DFT results

Compound; Symmetry; Theory; Remark; Result
AgIO3; R3m; vdW-DF3-opt2; doubtful: the cell is unstable against strain in DFT; "elastic constant C11 24.89 GPa; elastic constant C12 50.39 GPa; elastic constant C13 14.93 GPa; elastic constant C33 41.62 GPa; elastic constant C44 -6.34 GPa"
MgPb2ZnSe4; P-42m; GGA-PBEsol; doubtful: the cell is unstable against strain in DFT; "elastic constant C11 44.99 GPa; elastic constant C12 36.99 GPa; elastic constant C13 40.33 GPa; elastic constant C33 60.90 GPa; elastic constant C44 -20.92 GPa"
Ba2SrRuS6; R-3; r2SCAN meta-GGA; "not the ground state; doubtful"; "elastic constant C11 72.75 GPa; elastic constant C12 47.10 GPa; elastic constant C13 36.23 GPa; elastic constant C33 55.00 GPa; elastic constant C44 11.04 GPa"
tetragonal Nb2As; #139; GGA-PBEsol; doubtful: the cell is unstable against strain in DFT; "elastic constant C11 177.1 GPa; elastic constant C12 219.8 GPa; elastic constant C13 137.9 GPa; elastic constant C33 358.3 GPa; elastic constant C44 67.75 GPa"
CoPdPt2N; P4/mmm; MACE-MPA-0 (machine-learned potential); doubtful: the cell is unstable against strain in DFT; "elastic constant C11 260.4 GPa; elastic constant C12 129.6 GPa; elastic constant C13 165.0 GPa; elastic constant C33 286.9 GPa; elastic constant C44 56.17 GPa"
rhombohedral GaSbO3; #160; GGA-PBEsol; doubtful: the cell is unstable against strain in DFT; "elastic constant C11 215.7 GPa; elastic constant C12 106.2 GPa; elastic constant C13 26.43 GPa; elastic constant C33 159.5 GPa; elastic constant C44 11.52 GPa"
LaPdGeO; P4/nmm; MACE-MPA-0 (machine-learned potential); doubtful: it relaxed to a cell whose proportions differ from the given one's by over 8%; "elastic constant C11 110.8 GPa; elastic constant C12 72.80 GPa; elastic constant C13 91.95 GPa; elastic constant C33 154.2 GPa; elastic constant C44 -30.57 GPa"
tetragonal NiRuAl2; #119; GGA-PBEsol; doubtful: the cell is unstable against strain in DFT; "elastic constant C11 163.9 GPa; elastic constant C12 278.8 GPa; elastic constant C13 128.3 GPa; elastic constant C33 281.2 GPa; elastic constant C44 76.78 GPa"
cubic V6AlZn; #200; MACE-MPA-0 (machine-learned potential); doubtful: the cell is unstable against strain in DFT; "elastic constant C11 76.92 GPa; elastic constant C12 142.3 GPa; elastic constant C44 23.48 GPa"
rhombohedral RbBrF2; #166; PET-MAD-S 1.6 (machine-learned potential); -; "elastic constant C11 27.82 GPa; elastic constant C12 14.33 GPa; elastic constant C13 14.64 GPa; elastic constant C33 22.30 GPa; elastic constant C44 -1.45 GPa"
cubic HfTiTa4; #216; PET-OMat-S (machine-learned potential); -; "elastic constant C11 129.0 GPa; elastic constant C12 134.1 GPa; elastic constant C44 9.94 GPa"
hexagonal Ti4Mg3; #191; EAM (force field); -; "elastic constant C11 147.9 GPa; elastic constant C12 81.25 GPa; elastic constant C13 66.19 GPa; elastic constant C33 183.8 GPa; elastic constant C44 -28.83 GPa"
trigonal Ge2In2STe4; #164; rVV10; doubtful: the cell is unstable against strain in DFT; "elastic constant C11 50.49 GPa; elastic constant C12 49.64 GPa; elastic constant C13 21.90 GPa; elastic constant C33 43.30 GPa; elastic constant C44 -12.17 GPa"
tetragonal Cu2InAuSn2; #115; SevenNet-l3i5 (machine-learned potential); -; "elastic constant C11 76.38 GPa; elastic constant C12 55.27 GPa; elastic constant C13 57.40 GPa; elastic constant C33 86.59 GPa; elastic constant C44 -25.66 GPa"
rhombohedral MgLaNS; #160; GGA-PBEsol; doubtful: the cell is unstable against strain in DFT; "elastic constant C11 102.2 GPa; elastic constant C12 112.0 GPa; elastic constant C13 57.92 GPa; elastic constant C33 141.4 GPa; elastic constant C44 38.65 GPa"
tetragonal SbAsO4; #88; PET-OMAD-S (machine-learned potential); -; "elastic constant C11 175.2 GPa; elastic constant C12 177.5 GPa; elastic constant C13 94.25 GPa; elastic constant C33 171.8 GPa; elastic constant C44 -63.39 GPa"
tetragonal AgBS2; #122; PET-OMat-S+D3(BJ) (machine-learned potential); -; "elastic constant C11 143.8 GPa; elastic constant C12 93.02 GPa; elastic constant C13 83.63 GPa; elastic constant C33 110.4 GPa; elastic constant C44 -277.3 GPa; highest phonon frequency at q = 0 for the cell used in the calculation 651.2 cm-1"
tetragonal V4CoZn; #123; HSE06 hybrid DFT; doubtful: the cell is unstable against strain in DFT; "elastic constant C11 200.2 GPa; elastic constant C12 233.6 GPa; elastic constant C13 137.0 GPa; elastic constant C33 307.1 GPa; elastic constant C44 47.69 GPa"
Ta2AgAl5; P4/mmm; EAM (force field); -; "elastic constant C11 115.2 GPa; elastic constant C12 164.0 GPa; elastic constant C13 91.32 GPa; elastic constant C33 100.8 GPa; elastic constant C44 34.39 GPa"
Pb3HgS2Te2; P3m1; PET-OMat-S (machine-learned potential); -; "elastic constant C11 34.72 GPa; elastic constant C12 35.77 GPa; elastic constant C13 24.47 GPa; elastic constant C33 21.62 GPa; elastic constant C44 -0.94 GPa"
tetragonal BiSbO4; #88; GGA-PBEsol; doubtful: the cell is unstable against strain in DFT; "elastic constant C11 192.2 GPa; elastic constant C12 151.3 GPa; elastic constant C13 79.24 GPa; elastic constant C33 166.1 GPa; elastic constant C44 22.76 GPa"
rhombohedral SrGeF6; #148; PET-MAD-S 1.6 (machine-learned potential); -; "elastic constant C11 19.87 GPa; elastic constant C12 -3.16 GPa; elastic constant C13 8.68 GPa; elastic constant C33 35.64 GPa; elastic constant C44 19.31 GPa"
tetragonal TaNiGe2; #123; HISS; doubtful: the cell is unstable against strain in DFT; "elastic constant C11 115.7 GPa; elastic constant C12 257.0 GPa; elastic constant C13 162.7 GPa; elastic constant C33 240.2 GPa; elastic constant C44 22.46 GPa"
cubic V3In; #223; HSE06 hybrid DFT; doubtful: the cell is unstable against strain in DFT; "elastic constant C11 -506.8 GPa; elastic constant C12 507.7 GPa; elastic constant C44 -65.34 GPa"